crystal	space group	theory	remark	formation energy [eV/atom]
LiCo3Fe3Si3Ge	R3m	WC	doubtful: it includes the strain energy of another functional's geometry	-0.37
Cd2SnS3	P21/m	PBE	-	-0.49